BaPd5 [P6/mmm], Ag substituting for Pd (6-fold site), 1 in 30; DFT (PBEsol); near-Fermi-level density of states (DOS, window half-width ≈ 0.4 eV) 0.842 states/eV per atom
SrCo2PAs [#107], substitutional Zn on the Co site, sublattice concentration 1/10; DFT (r2SCAN); near-Fermi-level density of states (DOS, window half-width ≈ 0.4 eV) 0.540 states/eV per atom; spin polarisation near the Fermi level 5.54 %; total magnetic moment per cell 7.353 μ_B; largest local magnetic moment (spin contribution) 1.090 μ_B
TiPt2S2Se4 [#164], neutral Pt-on-Ti antisite, 36-atom host supercell; HSE06+D3(BJ) (remark: doubtful: the average over energy may be far from the value at the Fermi level itself, and can even change the other way); near-Fermi-level density of states (DOS, window half-width ≈ 0.4 eV) 0.167 states/eV per atom
Ti3InAl2 [#123], substitutional Nb on the Ti site (next to 8 Al and 4 Ti), sublattice concentration 1/12; hybrid DFT (HSE06); near-Fermi-level density of states (DOS, window half-width ≈ 0.4 eV) 0.520 states/eV per atom